Calculated properties

We ran r2SCAN meta-GGA on AlYBa₂O₅ [No. 11] and found that its ΔEf is -3.4 eV per atom.